Relaxed structures from a DFT study of interstitial B at the coincidence interface of B20 CoSi(001) with two sheets of graphene

They can include metastable forms and reference structures, such as a clean host or a free molecule. Learned potentials proposed many of the starting structures, and made any amorphous part.

A periodic cell (BCo64Si64), relaxed in r2SCAN+rVV10:
129
Lattice="0 8.7481 8.7481 8.7481 0 8.7481 8.7481 8.7481 0" pbc="T T T"
Co 0.639 0.639 0.646
Co 5.011 5.005 0.642
Co 8.1 7.198 1.54
Co 3.738 2.826 1.562
Co 1.554 3.738 2.833
Co 5.913 3.735 2.849
Co 5.906 8.136 2.758
Co 10.292 8.108 2.83
Si 5.051 5.862 2.866
Si 9.434 10.255 2.877
Co 2.826 1.554 3.746
Si 3.711 3.711 3.718
Co 2.842 5.913 3.743
Co 7.218 5.903 3.718
Si 8.068 8.067 3.664
Co 7.194 10.296 3.729
Si 5.789 7.419 4.821
Co 5.005 0.635 5.019
Co 0.635 5.011 5.013
Co 9.442 5.001 4.994
Co 4.986 9.442 5.009
Co 9.37 9.373 5.015
Si 5.862 2.858 5.058
Co 5.128 5.128 5.135
Si 10.258 7.242 5.053
Si 10.247 11.616 5.059
Si 7.419 4.814 5.797
Co 3.735 2.841 5.92
Co 8.136 2.751 5.914
Si 2.858 5.051 5.869
Co 3.71 7.218 5.91
Co 8.063 7.182 5.917
Co 12.478 7.198 5.923
Si 11.612 9.43 5.88
Si 7.229 9.46 5.882
Co 8.106 11.575 5.923
B 6.33 6.331 6.337
Co 5.903 3.709 7.226
Co 10.296 3.722 7.201
Si 9.46 5.874 7.236
Co 1.533 8.1 7.205
Co 5.909 8.063 7.19
Co 10.279 8.094 7.192
Co 14.659 8.099 7.2
Si 9.422 10.244 7.24
Si 13.799 10.243 7.244
Si 5.045 10.258 7.249
Co 5.916 12.478 7.205
Co 10.288 12.476 7.202
Si 9.401 14.613 7.241
Si 4.814 5.79 7.427
Co 7.198 1.532 8.107
Si 8.067 3.656 8.075
Co 2.751 5.906 8.143
Co 7.182 5.909 8.07
Co 11.575 5.915 8.114
Si 3.657 8.068 8.075
Si 8.071 8.071 8.079
Si 12.428 8.058 8.06
Co 2.823 10.292 8.116
Co 7.185 10.279 8.102
Co 11.559 10.275 8.103
Si 8.053 12.428 8.066
Si 12.408 12.392 8.097
Co 7.193 14.658 8.107
Si 10.255 2.869 9.441
Co 5.002 4.986 9.45
Co 9.373 5.008 9.377
Si 10.244 7.233 9.429
Si 14.613 7.234 9.408
Co 5.008 9.37 9.38
Co 9.38 9.38 9.388
Co 13.747 9.384 9.38
Si 5.872 11.612 9.437
Si 10.236 11.605 9.429
Si 14.621 11.599 9.441
Co 9.372 13.747 9.392
Si 10.23 16 9.445
Si 5.874 7.228 9.468
Si 11.605 9.422 10.244
Si 16 9.437 10.238
Co 8.109 2.823 10.3
Si 7.242 5.045 10.265
Si 11.616 5.052 10.254
Co 3.722 7.194 10.303
Co 8.094 7.185 10.286
Co 12.476 7.195 10.296
Si 2.869 9.434 10.262
Si 7.233 9.422 10.251
Co 8.095 11.559 10.283
Co 12.461 11.568 10.298
Si 7.236 13.799 10.25
Si 11.594 13.797 10.277
Si 9.43 5.872 11.619
Co 5.915 8.106 11.582
Co 10.276 8.095 11.567
Si 5.052 10.247 11.624
Si 9.422 10.236 11.613
Si 13.797 10.27 11.601
Co 10.291 12.461 11.575
Co 14.668 12.473 11.581
Si 9.433 14.621 11.607
Si 13.8 14.625 11.636
Si 8.058 8.053 12.436
Si 12.392 8.09 12.415
Si 8.09 12.408 12.4
Si 12.435 12.435 12.442
Si 16.812 12.435 12.441
Si 12.433 16.812 12.443
Co 7.198 5.916 12.486
Co 7.195 10.288 12.483
Co 11.568 10.291 12.469
Co 11.574 14.668 12.481
Si 10.243 7.236 13.806
Co 9.384 9.372 13.755
Si 10.27 11.594 13.804
Si 14.625 11.628 13.807
Co 13.757 13.757 13.764
Si 14.618 15.985 13.807
Si 7.234 9.401 14.62
Si 11.599 9.433 14.629
Si 11.628 13.8 14.633
Si 15.985 13.8 14.626
Co 8.1 7.193 14.666
Co 12.473 11.574 14.675
Si 9.437 10.23 16.008
Si 13.8 14.618 15.993
Si 12.435 12.433 16.82
Si 16.804 16.804 16.812

A periodic cell (BCo64Si64), relaxed in r2SCAN+rVV10:
129
Lattice="0 8.7481 8.7481 8.7481 0 8.7481 8.7481 8.7481 0" pbc="T T T"
Co 0.695 0.671 0.642
Co 5.071 5.053 0.646
Co 3.784 2.864 1.54
Co 8.17 7.24 1.561
Co 1.59 3.802 2.759
Co 5.976 3.775 2.83
Co 10.345 8.149 2.849
Co 5.986 8.152 2.833
Si 5.118 5.921 2.877
Si 9.483 10.276 2.866
Co 2.902 1.569 3.717
Si 3.752 3.733 3.664
Co 2.878 5.962 3.729
Co 7.258 5.968 3.746
Si 8.142 8.125 3.718
Co 7.273 10.327 3.743
Si 10.221 11.833 4.821
Co 5.126 0.668 4.994
Co 5.054 5.039 5.015
Co 9.437 5.049 5.019
Co 0.67 5.108 5.009
Co 5.066 9.425 5.013
Si 5.942 2.908 5.053
Si 5.931 7.282 5.059
Si 10.294 7.272 5.058
Co 9.559 9.542 5.135
Si 11.851 9.228 5.797
Co 3.748 2.848 5.917
Co 8.162 2.864 5.923
Si 2.912 5.127 5.882
Si 7.295 5.096 5.88
Co 3.79 7.241 5.923
Co 12.567 7.165 5.914
Co 8.167 7.256 5.92
Si 7.29 9.465 5.869
Co 8.141 11.633 5.91
B 10.763 10.745 6.339
Co 5.963 3.761 7.192
Co 10.342 3.766 7.2
Si 5.106 5.91 7.24
Si 9.483 5.909 7.244
Co 1.6 8.145 7.205
Co 5.972 8.142 7.202
Co 10.334 8.124 7.226
Co 14.728 8.136 7.201
Si 5.085 10.279 7.241
Si 13.893 10.289 7.236
Co 5.964 12.514 7.205
Co 10.342 12.478 7.19
Si 9.477 14.672 7.25
Si 9.245 10.203 7.426
Co 7.259 1.581 8.114
Si 8.112 3.724 8.06
Co 2.869 5.945 8.102
Co 7.243 5.942 8.103
Co 11.63 5.947 8.108
Si 3.737 8.095 8.066
Si 8.092 8.058 8.097
Si 12.499 8.071 8.075
Co 2.877 10.325 8.107
Co 7.183 10.321 8.143
Co 11.614 10.324 8.071
Si 8.088 12.482 8.075
Si 12.503 12.486 8.079
Co 7.255 14.707 8.116
Si 10.297 2.9 9.408
Co 5.064 5.047 9.388
Co 9.431 5.05 9.38
Si 5.92 7.272 9.429
Si 10.305 7.265 9.441
Si 14.687 7.283 9.441
Co 5.056 9.414 9.392
Co 9.434 9.4 9.449
Co 13.805 9.422 9.377
Si 14.676 11.647 9.429
Si 5.914 11.666 9.444
Co 9.44 13.784 9.38
Si 10.304 16.026 9.437
Si 10.306 11.643 9.468
Si 7.289 5.088 10.244
Si 11.684 5.103 10.238
Co 8.16 2.861 10.295
Co 3.779 7.226 10.283
Co 8.145 7.234 10.298
Co 12.54 7.237 10.3
Si 2.92 9.465 10.25
Si 7.278 9.463 10.277
Si 11.674 9.46 10.265
Si 16.048 9.466 10.254
Co 8.154 11.608 10.303
Co 12.526 11.599 10.286
Si 7.301 13.848 10.262
Si 11.665 13.836 10.252
Si 9.481 5.936 11.601
Co 5.975 8.127 11.575
Co 10.352 8.139 11.581
Si 5.117 10.288 11.606
Si 9.484 10.291 11.636
Si 13.862 10.286 11.619
Co 10.347 12.52 11.582
Co 14.707 12.509 11.567
Si 9.484 14.661 11.623
Si 13.854 14.65 11.613
Si 8.119 8.101 12.442
Si 12.496 8.101 12.441
Si 8.117 12.478 12.443
Si 12.49 12.467 12.436
Si 16.824 12.504 12.415
Si 12.522 16.822 12.399
Co 7.252 5.957 12.469
Co 7.258 10.334 12.481
Co 11.63 10.33 12.486
Co 11.627 14.702 12.483
Si 10.309 7.294 13.808
Co 9.441 9.423 13.764
Si 10.302 11.652 13.807
Si 14.674 11.651 13.806
Co 13.816 13.787 13.755
Si 14.702 16.008 13.804
Si 7.312 9.466 14.633
Si 11.669 9.466 14.626
Si 11.666 13.815 14.621
Si 16.031 13.848 14.629
Co 8.157 7.24 14.676
Co 12.531 11.607 14.666
Si 9.484 10.284 15.993
Si 13.869 14.645 16.008
Si 12.488 12.47 16.812
Si 16.867 16.848 16.82

A periodic cell (BC60Co48Si48), relaxed in r2SCAN+rVV10 with the first 46 atoms held:
157
Lattice="8.7486 0 0 0 8.7486 0 1.9064 1.4703 21.3063" pbc="T T T"
C 3.593 1.201 15.536
C 2.238 1.596 15.544
C 1.842 2.95 15.548
C 3.99 8.596 15.549
C 5.925 1.786 15.564
C 4.571 2.179 15.555
C 8.259 2.369 15.584
C 6.903 2.764 15.576
C 9.238 3.348 15.565
C 4.177 3.535 15.566
C 2.821 3.928 15.556
C 6.508 4.119 15.555
C 5.155 4.514 15.559
C 8.843 4.702 15.559
C 7.488 5.097 15.554
C 2.426 5.284 15.564
C 9.821 5.679 15.573
C 4.761 5.868 15.554
C 3.407 6.262 15.568
C 7.092 6.451 15.572
C 5.738 6.847 15.556
C 9.427 7.034 15.595
C 8.072 7.43 15.605
C 3.01 7.617 15.573
C 1.655 8.012 15.579
C 5.343 8.201 15.555
C 7.677 8.786 15.586
C 6.32 9.18 15.57
C 10.008 9.366 15.568
C 8.655 9.762 15.577
Co 3.533 2.921 18.769
Co 7.903 2.899 18.754
Si 2.714 5.113 18.761
Si 7.092 5.099 18.757
Co 3.523 7.294 18.759
Co 7.903 7.28 18.751
Si 2.715 9.491 18.763
Si 7.088 9.472 18.757
Si 5.713 2.848 19.347
Si 10.085 2.848 19.347
Si 5.711 7.226 19.334
Si 10.083 7.224 19.342
Co 4.876 5.074 19.565
Co 9.248 5.068 19.566
Co 4.873 9.445 19.571
Co 9.249 9.444 19.57
Co 3.853 0.493 0.425
Co 8.226 0.493 0.427
Si 2.974 2.721 0.37
Si 7.347 2.721 0.373
Co 3.854 4.866 0.424
Co 8.227 4.867 0.425
Si 2.974 7.095 0.372
Si 7.347 7.094 0.372
Co 1.652 1.407 1.713
Co 6.026 1.404 1.712
Co 1.651 5.78 1.71
Co 6.026 5.777 1.71
Si 5.16 3.547 1.76
Si 0.784 3.55 1.76
Si 0.785 7.925 1.759
Si 5.159 7.923 1.758
Si 3.793 1.362 2.57
Si 8.166 1.363 2.572
Co 2.924 3.596 2.618
Co 7.297 3.596 2.621
Si 3.792 5.736 2.566
Si 8.167 5.736 2.567
Co 2.921 7.973 2.619
Co 7.295 7.974 2.619
Co 0.732 2.687 3.9
Co 5.11 2.683 3.906
Si 1.606 4.922 3.945
Si 5.977 4.913 3.946
Co 0.733 7.062 3.898
Co 5.106 7.056 3.895
Si 1.601 0.549 3.951
Si 5.979 0.547 3.953
Co 3.833 0.508 4.81
Co 8.209 0.513 4.816
Si 2.97 2.733 4.758
Si 7.343 2.734 4.774
Co 3.838 4.873 4.803
Co 8.213 4.878 4.804
Si 2.966 7.11 4.758
Si 7.343 7.109 4.751
Co 1.655 1.425 6.094
Co 6.021 1.407 6.108
Si 0.786 3.571 6.139
Co 1.658 5.796 6.086
Co 6.035 5.779 6.079
Si 5.145 7.913 6.119
Si 0.786 7.951 6.144
Si 5.16 3.558 6.169
Si 3.785 5.727 6.947
Si 8.177 5.764 6.938
Co 7.295 7.965 6.942
Si 3.788 1.368 6.968
Si 8.142 1.383 6.995
Co 2.927 3.592 6.962
Co 7.294 3.616 6.977
Co 2.912 7.987 6.968
Co 0.778 2.705 8.24
Co 5.117 7.023 8.229
Co 5.127 2.637 8.327
Co 0.772 7.104 8.262
Si 5.912 9.139 8.354
Si 1.641 4.94 8.474
Si 6.004 4.915 8.504
Si 1.575 9.299 8.485
Co 8.235 4.956 9.04
Si 2.951 2.68 9.068
Co 3.81 4.846 9.07
Si 2.979 7.032 9.066
Si 7.344 7.041 9.066
Co 3.783 9.246 9.111
Co 8.076 9.252 9.118
Si 7.48 2.878 9.153
B 6.215 1.602 9.907
C 6 1.571 11.655
C 4.992 9.322 11.937
C 5.575 2.937 12.009
C 3.651 0.976 12.068
C 7.353 1.161 12.074
C 3.246 2.339 12.101
C 4.232 3.321 12.086
C 6.75 7.581 12.127
C 5.39 7.986 12.099
C 8.312 2.139 12.212
C 1.901 2.73 12.214
C 7.91 3.499 12.181
C 6.546 3.898 12.165
C 1.498 4.086 12.244
C 8.889 4.478 12.24
C 3.831 4.675 12.188
C 2.473 5.065 12.248
C 6.157 5.253 12.233
C 4.81 5.654 12.227
C 7.138 6.236 12.229
C 4.415 7.01 12.231
C 7.737 8.568 12.157
C 2.673 8.752 12.231
C 9.668 1.749 12.261
C 8.496 5.837 12.257
C 2.08 6.419 12.292
C 9.476 6.813 12.289
C 3.063 7.399 12.263
C 9.087 8.169 12.273
C 1.318 9.148 12.276
Si 3.521 2.022 20.868
Si 7.895 2.017 20.864
Co 2.639 4.165 20.859
Co 7.015 4.159 20.858
Si 3.522 6.397 20.863
Si 7.895 6.392 20.861
Co 2.638 8.538 20.858
Co 7.014 8.532 20.857

A periodic cell (BC60Co48Si48), relaxed in r2SCAN+rVV10 with the first 46 atoms held:
157
Lattice="8.7486 0 0 0 8.7486 0 1.9064 1.4703 21.3063" pbc="T T T"
C 3.593 1.201 15.536
C 2.238 1.596 15.544
C 1.842 2.95 15.548
C 3.99 8.596 15.549
C 5.925 1.786 15.564
C 4.571 2.179 15.555
C 8.259 2.369 15.584
C 6.903 2.764 15.576
C 9.238 3.348 15.565
C 4.177 3.535 15.566
C 2.821 3.928 15.556
C 6.508 4.119 15.555
C 5.155 4.514 15.559
C 8.843 4.702 15.559
C 7.488 5.097 15.554
C 2.426 5.284 15.564
C 9.821 5.679 15.573
C 4.761 5.868 15.554
C 3.407 6.262 15.568
C 7.092 6.451 15.572
C 5.738 6.847 15.556
C 9.427 7.034 15.595
C 8.072 7.43 15.605
C 3.01 7.617 15.573
C 1.655 8.012 15.579
C 5.343 8.201 15.555
C 7.677 8.786 15.586
C 6.32 9.18 15.57
C 10.008 9.366 15.568
C 8.655 9.762 15.577
Co 3.533 2.921 18.769
Co 7.903 2.899 18.754
Si 2.714 5.113 18.761
Si 7.092 5.099 18.757
Co 3.523 7.294 18.759
Co 7.903 7.28 18.751
Si 2.715 9.491 18.763
Si 7.088 9.472 18.757
Si 5.713 2.848 19.347
Si 10.085 2.848 19.347
Si 5.711 7.226 19.334
Si 10.083 7.224 19.342
Co 4.876 5.074 19.565
Co 9.248 5.068 19.566
Co 4.873 9.445 19.571
Co 9.249 9.444 19.57
Co 3.854 0.494 0.424
Co 8.227 0.494 0.425
Si 2.974 2.723 0.369
Si 7.348 2.722 0.371
Co 3.854 4.868 0.424
Co 8.227 4.868 0.424
Si 2.975 7.095 0.371
Si 7.348 7.095 0.372
Co 1.652 1.409 1.71
Co 6.027 1.407 1.709
Co 1.652 5.781 1.711
Co 6.027 5.779 1.709
Si 0.786 3.552 1.759
Si 5.16 3.55 1.758
Si 0.786 7.926 1.758
Si 5.161 7.924 1.756
Si 3.794 1.367 2.566
Si 8.168 1.366 2.566
Co 2.923 3.599 2.618
Co 7.298 3.6 2.619
Si 3.793 5.738 2.566
Si 8.168 5.738 2.567
Co 2.924 7.975 2.616
Co 7.298 7.973 2.616
Si 5.98 0.548 3.945
Si 1.608 0.552 3.945
Co 0.734 2.688 3.902
Co 5.109 2.688 3.901
Si 1.603 4.92 3.944
Si 5.979 4.921 3.949
Co 0.735 7.063 3.897
Co 5.11 7.06 3.896
Co 3.84 0.509 4.799
Co 8.21 0.513 4.8
Si 2.97 2.738 4.763
Si 7.341 2.739 4.761
Co 3.838 4.879 4.805
Co 8.213 4.879 4.809
Si 2.977 7.112 4.753
Si 7.344 7.108 4.755
Co 1.655 1.42 6.095
Co 6.031 1.413 6.088
Co 1.657 5.805 6.078
Co 6.033 5.788 6.093
Si 5.154 7.936 6.142
Si 0.786 7.956 6.125
Si 0.779 3.559 6.158
Si 5.155 3.565 6.152
Si 3.797 1.369 6.95
Si 8.169 1.363 6.953
Co 2.913 3.593 6.976
Co 7.294 3.601 6.969
Si 3.807 5.731 6.961
Si 8.16 5.731 6.965
Co 2.927 7.974 6.954
Co 7.284 7.965 6.955
Co 0.743 7.113 8.225
Co 0.773 2.684 8.313
Co 5.135 2.696 8.263
Si 1.635 5.077 8.328
Co 5.141 7.041 8.259
Si 5.989 4.893 8.506
Si 1.616 9.278 8.486
Si 5.979 9.278 8.463
Si 7.328 2.633 9.047
Co 8.159 9.222 9.045
Si 3.005 2.606 9.118
Co 8.262 4.823 9.112
Co 3.727 4.864 9.125
Si 7.348 7.026 9.05
Si 2.984 7.083 9.089
Co 3.814 9.218 9.053
B 1.583 3.831 9.912
C 1.39 3.949 11.671
C 8.75 4.36 11.948
C 2.362 4.947 12.045
C 1.779 2.584 12.061
C 7.791 3.384 12.136
C 8.368 5.707 12.078
C 9.353 6.689 12.143
C 9.552 1.625 12.181
C 8.189 2.024 12.183
C 3.125 2.202 12.172
C 5.455 2.795 12.244
C 4.108 3.186 12.172
C 6.436 3.777 12.238
C 3.703 4.548 12.158
C 7.018 6.103 12.224
C 1.962 6.282 12.172
C 8.963 8.034 12.238
C 3.522 0.85 12.267
C 7.213 1.049 12.257
C 5.855 1.44 12.266
C 6.04 5.126 12.255
C 4.684 5.524 12.269
C 4.293 6.875 12.313
C 2.938 7.262 12.298
C 6.626 7.46 12.273
C 5.272 7.853 12.31
C 7.606 8.438 12.251
C 2.543 8.619 12.297
C 1.195 9.017 12.27
C 4.88 9.208 12.283
Si 3.522 2.023 20.867
Si 7.895 2.018 20.863
Co 2.64 4.166 20.859
Co 7.015 4.16 20.857
Si 3.523 6.398 20.863
Si 7.896 6.393 20.86
Co 2.639 8.538 20.858
Co 7.015 8.533 20.856

A periodic cell (BC60Co48Si48), relaxed in r2SCAN+rVV10 with the first 46 atoms held:
157
Lattice="8.7486 0 0 0 8.7486 0 1.9064 1.4703 21.3063" pbc="T T T"
C 3.593 1.201 15.536
C 2.238 1.596 15.544
C 1.842 2.95 15.548
C 3.99 8.596 15.549
C 5.925 1.786 15.564
C 4.571 2.179 15.555
C 8.259 2.369 15.584
C 6.903 2.764 15.576
C 9.238 3.348 15.565
C 4.177 3.535 15.566
C 2.821 3.928 15.556
C 6.508 4.119 15.555
C 5.155 4.514 15.559
C 8.843 4.702 15.559
C 7.488 5.097 15.554
C 2.426 5.284 15.564
C 9.821 5.679 15.573
C 4.761 5.868 15.554
C 3.407 6.262 15.568
C 7.092 6.451 15.572
C 5.738 6.847 15.556
C 9.427 7.034 15.595
C 8.072 7.43 15.605
C 3.01 7.617 15.573
C 1.655 8.012 15.579
C 5.343 8.201 15.555
C 7.677 8.786 15.586
C 6.32 9.18 15.57
C 10.008 9.366 15.568
C 8.655 9.762 15.577
Co 3.533 2.921 18.769
Co 7.903 2.899 18.754
Si 2.714 5.113 18.761
Si 7.092 5.099 18.757
Co 3.523 7.294 18.759
Co 7.903 7.28 18.751
Si 2.715 9.491 18.763
Si 7.088 9.472 18.757
Si 5.713 2.848 19.347
Si 10.085 2.848 19.347
Si 5.711 7.226 19.334
Si 10.083 7.224 19.342
Co 4.876 5.074 19.565
Co 9.248 5.068 19.566
Co 4.873 9.445 19.571
Co 9.249 9.444 19.57
Co 3.86 0.487 0.423
Co 8.234 0.487 0.423
Si 2.98 2.717 0.368
Si 7.355 2.716 0.369
Co 3.86 4.862 0.422
Co 8.234 4.862 0.422
Si 2.98 7.089 0.369
Si 7.354 7.088 0.369
Co 1.663 1.399 1.71
Co 6.037 1.397 1.707
Co 1.662 5.772 1.71
Co 6.037 5.771 1.707
Si 0.796 3.543 1.755
Si 5.17 3.542 1.754
Si 0.796 7.917 1.756
Si 5.169 7.915 1.754
Si 3.804 1.354 2.565
Si 8.179 1.353 2.563
Co 2.935 3.587 2.616
Co 7.31 3.588 2.613
Si 3.804 5.726 2.564
Si 8.18 5.727 2.564
Co 2.935 7.962 2.614
Co 7.309 7.961 2.612
Si 1.623 0.534 3.946
Si 5.992 0.532 3.938
Co 0.751 2.672 3.893
Co 5.123 2.674 3.893
Si 1.62 4.908 3.946
Si 5.994 4.908 3.943
Co 0.752 7.046 3.894
Co 5.122 7.044 3.891
Si 7.361 2.722 4.748
Si 7.362 7.088 4.746
Co 3.853 0.49 4.798
Co 8.23 0.487 4.796
Si 2.987 2.718 4.757
Co 3.857 4.863 4.803
Co 8.226 4.862 4.801
Si 2.985 7.089 4.752
Co 1.674 1.402 6.098
Co 6.055 1.404 6.069
Si 5.182 3.55 6.144
Si 0.805 3.55 6.135
Co 1.676 5.77 6.091
Co 6.058 5.773 6.088
Si 0.799 7.92 6.144
Si 5.176 7.919 6.131
Si 3.818 1.344 6.947
Si 8.194 1.354 6.921
Co 7.306 7.95 6.945
Co 2.937 3.571 6.964
Co 7.325 3.567 6.971
Si 3.813 5.714 6.954
Si 8.186 5.714 6.965
Co 2.943 7.942 6.951
Co 5.173 2.655 8.246
Co 5.172 7.032 8.243
Co 0.807 2.643 8.321
Co 0.781 7.037 8.255
Si 1.643 4.894 8.473
Si 6.011 4.89 8.486
Si 1.682 9.216 8.493
Si 6.019 9.242 8.461
Co 8.249 9.204 9.024
Si 3.03 2.635 9.075
Si 7.329 2.628 9.063
Co 3.824 4.833 9.06
Co 8.202 4.807 9.091
Si 3.018 7.011 9.069
Si 7.376 7.009 9.071
Co 3.842 9.203 9.05
B 9.115 1.788 10.047
C 9.388 1.89 11.748
C 1.643 2.889 12.031
C 8.028 2.304 12.141
C 1.246 4.227 12.131
C 8.632 4.635 12.124
C 9.808 9.273 12.118
C 3.387 1.126 12.161
C 2.981 2.489 12.155
C 7.645 3.65 12.183
C 8.241 5.981 12.238
C 8.832 8.315 12.245
C 7.468 8.715 12.249
C 2.401 8.892 12.188
C 7.069 1.326 12.271
C 5.714 1.718 12.3
C 5.318 3.068 12.309
C 3.964 3.463 12.272
C 6.296 4.048 12.3
C 3.573 4.816 12.277
C 2.219 5.206 12.254
C 5.906 5.403 12.312
C 4.553 5.798 12.32
C 6.885 6.38 12.29
C 1.824 6.561 12.291
C 9.222 6.96 12.284
C 4.159 7.151 12.321
C 2.801 7.54 12.296
C 6.492 7.738 12.296
C 5.134 8.129 12.298
C 4.734 9.484 12.251
Si 3.526 2.019 20.866
Si 7.899 2.014 20.862
Co 2.645 4.162 20.857
Co 7.02 4.156 20.855
Si 3.527 6.395 20.862
Si 7.9 6.39 20.859
Co 2.644 8.534 20.856
Co 7.019 8.529 20.855

A periodic cell (BC60Co48Si48), relaxed in r2SCAN+rVV10 with the first 46 atoms held:
157
Lattice="8.7486 0 0 0 8.7486 0 1.9064 1.4703 21.3063" pbc="T T T"
C 3.593 1.201 15.536
C 2.238 1.596 15.544
C 1.842 2.95 15.548
C 3.99 8.596 15.549
C 5.925 1.786 15.564
C 4.571 2.179 15.555
C 8.259 2.369 15.584
C 6.903 2.764 15.576
C 9.238 3.348 15.565
C 4.177 3.535 15.566
C 2.821 3.928 15.556
C 6.508 4.119 15.555
C 5.155 4.514 15.559
C 8.843 4.702 15.559
C 7.488 5.097 15.554
C 2.426 5.284 15.564
C 9.821 5.679 15.573
C 4.761 5.868 15.554
C 3.407 6.262 15.568
C 7.092 6.451 15.572
C 5.738 6.847 15.556
C 9.427 7.034 15.595
C 8.072 7.43 15.605
C 3.01 7.617 15.573
C 1.655 8.012 15.579
C 5.343 8.201 15.555
C 7.677 8.786 15.586
C 6.32 9.18 15.57
C 10.008 9.366 15.568
C 8.655 9.762 15.577
Co 3.533 2.921 18.769
Co 7.903 2.899 18.754
Si 2.714 5.113 18.761
Si 7.092 5.099 18.757
Co 3.523 7.294 18.759
Co 7.903 7.28 18.751
Si 2.715 9.491 18.763
Si 7.088 9.472 18.757
Si 5.713 2.848 19.347
Si 10.085 2.848 19.347
Si 5.711 7.226 19.334
Si 10.083 7.224 19.342
Co 4.876 5.074 19.565
Co 9.248 5.068 19.566
Co 4.873 9.445 19.571
Co 9.249 9.444 19.57
Co 3.857 0.488 0.41
Co 8.231 0.489 0.413
Si 2.977 2.714 0.357
Si 7.353 2.714 0.36
Co 3.858 4.864 0.407
Co 8.23 4.863 0.411
Si 2.978 7.089 0.359
Si 7.353 7.089 0.361
Co 1.655 1.398 1.697
Co 6.035 1.395 1.695
Si 0.788 3.542 1.741
Si 5.165 3.541 1.732
Co 1.653 5.773 1.692
Co 6.033 5.771 1.691
Si 0.791 7.919 1.741
Si 5.169 7.918 1.738
Si 3.796 1.35 2.544
Si 3.796 5.73 2.537
Si 8.175 5.727 2.55
Si 8.174 1.352 2.554
Co 2.925 3.583 2.585
Co 7.306 3.583 2.597
Co 2.93 7.965 2.592
Co 7.309 7.962 2.598
Si 1.612 0.534 3.927
Si 5.993 0.527 3.924
Co 0.74 2.674 3.878
Co 5.122 2.661 3.856
Si 1.605 4.91 3.916
Si 5.983 4.906 3.891
Co 0.743 7.056 3.874
Co 5.117 7.055 3.865
Si 2.966 2.714 4.714
Si 7.363 2.728 4.746
Co 3.827 4.863 4.737
Si 2.974 7.098 4.716
Si 7.366 7.098 4.737
Co 3.848 0.488 4.782
Co 8.225 0.49 4.795
Co 8.223 4.867 4.785
Si 5.144 3.486 6.019
Co 6.005 5.749 5.994
Co 1.677 1.403 6.068
Co 6.065 1.392 6.066
Si 0.788 3.559 6.127
Co 1.663 5.782 6.051
Si 0.8 7.921 6.131
Si 5.185 7.92 6.119
Si 3.808 1.341 6.931
Si 8.187 1.356 6.943
Co 2.929 3.585 6.918
Si 3.789 5.754 6.861
Co 2.952 7.939 6.933
Co 7.314 7.937 6.948
Co 7.266 3.622 6.967
Si 8.159 5.724 6.968
B 5.561 4.739 7.666
Co 0.813 2.673 8.223
Co 5.164 2.681 8.175
Co 0.839 7.029 8.235
Co 5.235 6.965 8.236
Si 1.654 9.264 8.445
Si 1.709 4.882 8.5
Si 6.034 9.264 8.456
Co 3.989 4.808 8.946
Si 3.027 2.649 9.048
Si 3.066 6.996 9.039
Co 3.854 9.199 9.021
Co 8.222 9.226 9.042
Si 7.409 2.661 9.06
Co 8.27 4.83 9.082
Si 7.46 7.049 9.078
Si 6.122 5.01 9.602
C 3.526 1.147 12.274
C 7.213 1.336 12.34
C 5.859 1.73 12.337
C 9.546 1.92 12.298
C 3.131 2.503 12.295
C 1.775 2.898 12.293
C 1.379 4.252 12.309
C 8.773 4.647 12.342
C 2.358 5.23 12.323
C 1.962 6.584 12.31
C 9.357 6.98 12.314
C 2.942 7.562 12.308
C 5.275 8.145 12.332
C 8.963 8.335 12.298
C 7.608 8.731 12.32
C 2.546 8.917 12.274
C 1.193 9.314 12.278
C 4.881 9.499 12.293
C 8.192 2.314 12.35
C 5.462 3.083 12.384
C 4.109 3.48 12.352
C 7.796 3.667 12.391
C 6.441 4.06 12.432
C 3.712 4.835 12.362
C 6.045 5.419 12.425
C 4.688 5.815 12.404
C 8.378 6.003 12.358
C 7.025 6.399 12.403
C 4.296 7.167 12.355
C 6.629 7.751 12.355
Co 7.019 4.156 20.848
Co 2.642 8.535 20.85
Co 7.018 8.53 20.848
Si 3.524 2.019 20.86
Si 7.898 2.014 20.855
Co 2.642 4.162 20.851
Si 3.524 6.394 20.855
Si 7.899 6.39 20.851
